DFT results

Calculations on rhombohedral GaBP2 [R3m, no. 160] with PET-OMat-S (machine-learned potential) (remark: without LO-TO splitting) yield a highest zone-center phonon of 709 cm-1.

With MACE-MPA-0 (machine-learned potential), we obtain for Ba2BiTaO6 [Amm2] (remark: without LO-TO splitting) a highest zone-center phonon of 748 cm-1.